First-principles data

orthorhombic BaScLiSSe$_2$ [Cmcm, #63], +2% biaxial strain in (100), no Poisson relaxation; DFT (PBEsol); lowest Γ-point phonon frequency excluding acoustic modes (imaginary reported as negative): 61.22 cm-1; one-third of the trace of the high-frequency dielectric tensor: 7.152; long-wavelength index of refraction (isotropic average): 2.674